Compound; Space group; Case; Theory; Result
LaGeS₃; P2₁/c, No. 14; -; r²SCAN; εs 15.4
Na₄P₃; Cmcm, No. 63; -; r²SCAN; "rms displacement of Na along the a axis at 298 K 0.139 Å; root mean square displacement (RMSD) of Na along the crystallographic b axis at 298 K 0.162 Å; Na c-axis RMS displacement at 298 K 0.162 Å; rms displacement of P along the a axis at 298 K 0.117 Å; root mean square displacement (RMSD) of P along the crystallographic b axis at 298 K 0.121 Å; P c-axis RMS displacement at 298 K 0.110 Å"
LaI₃; Cmcm, No. 63; T/K = 600; r2SCAN+rVV10; "median group speed of heat-carrying modes in the direction of poorest heat conduction 0.89 km s⁻¹; median relaxation time of heat-carrying phonons along the lowest-κ direction 13 ps"
Bi2Ge2O7; C2/m; electrons; HSE06+SOC; "maximum power factor divided by relaxation time at 300 K 3.2 ×10¹⁰ W/(m K² s); maximum power factor divided by relaxation time at 600 K 8.7 ×10¹⁰ W/(m K² s); maximum power factor divided by relaxation time at 900 K 15 ×10¹⁰ W/(m K² s)"
Cd₂Zn₂Te₃Se; C2, No. 5; -; r2SCAN+rVV10; "Cd phonon band center 97 1/cm; Zn phonon band center 138 1/cm; Te phonon band center 113 1/cm; Se phonon band center 150 1/cm"
Ba₃MgPt₂O₉; P6₃/mmc, No. 194; T/K = 300; r²SCAN; "50% quantile of the κL-weighted phonon frequency distribution for a 100 nm grain size 55 1/cm; 90% quantile of the κL-weighted phonon frequency distribution for a 100 nm grain size 174 1/cm"
stannite-type CuZn₂InS₄; -; -; r²SCAN; "conduction-band Fröhlich electron–phonon coupling constant 0.367; Eb (electron polaron) 14 meV; electron effective mass including polaronic renormalisation 0.18 m_0; Fröhlich coupling constant α for holes 0.857; Eb (hole polaron) 33 meV; m_pol (holes) 1.0 m_0"
X1-Y₂SiO₅; -; -; r²SCAN; "RMS displacement per Cartesian direction of O atoms at 0 K 5.6 pm; RMS displacement per Cartesian direction of O atoms at 300 K 8.3 pm; RMS displacement per Cartesian direction of Si atoms at 0 K 4.0 pm; RMS displacement per Cartesian direction of Si atoms at 300 K 6.1 pm; RMS displacement per Cartesian direction of Y atoms at 0 K 3.5 pm; RMS displacement per Cartesian direction of Y atoms at 300 K 6.7 pm"
SrCaSe₂; R3̄m, No. 166; T/K = 600; r2SCAN+rVV10; "50% quantile of the κL-weighted phonon frequency distribution for a 100 nm grain size 81 1/cm; 90% quantile of the κL-weighted phonon frequency distribution for a 100 nm grain size 133 1/cm"
CaF2; Fm-3m; -; r²SCAN; "slope of the CB edge energy vs. temperature at T = 300 K in a fixed cell -0.50 meV/K; zero-point renormalization of the conduction band minimum at fixed lattice parameters -259 meV; conduction band edge shift at 300 K (fixed lattice) -332 meV"
monoclinic Ag₂CO₃; -; holes; HSE06+SOC; "S (600 K, doping 1e+18 cm⁻³) 710 uV/K; S (600 K, doping 1e+19 cm⁻³) 512 uV/K; S (600 K, doping 1e+20 cm⁻³) 316 uV/K; S (600 K, doping 1e+21 cm⁻³) 131 uV/K"
MgGaAlTe2Se2; C2; at 300 K; r2SCAN+rVV10; "phonon thermal conductivity in the a direction inside one 100 nm grain 2.9 W/mK; intragrain lattice thermal conductivity along b for a grain size of 100 nm 3.3 W/mK; c-axis κph within one 100 nm crystallite 2.8 W/mK"
CaAg₂GeSe₄; I222, No. 23; electrons; HSE06+SOC; "S (600 K, doping 1e+18 cm⁻³) -450 uV/K; S (600 K, doping 1e+19 cm⁻³) -265 uV/K; S (600 K, doping 1e+20 cm⁻³) -123 uV/K"
MgZnSnO₄; Imma, No. 74; -; r²SCAN; "one-dimensional rms displacement of Mg atoms at 298 K 0.072 Å; one-dimensional rms displacement of Zn atoms at 298 K 0.074 Å; one-dimensional rms displacement of Sn atoms at 298 K 0.058 Å; one-dimensional rms displacement of O atoms at 298 K 0.070 Å"
RbScO₂; R3̄m, No. 166; -; r²SCAN; "nearest-neighbour bond length d(Sc–O) 2.16 Å; nearest-neighbour bond length d(Rb–O) 2.84 Å"
CsHgBr₃; P3₁21, No. 152; -; r2SCAN+rVV10 and r2SCAN; "ν of the strongest IR band 48 1/cm; infrared intensity IIR of the strongest IR-active phonon 63.1 km/mol; total IR intensity 369 km/mol; highest LO frequency of the IR-active modes 219 1/cm"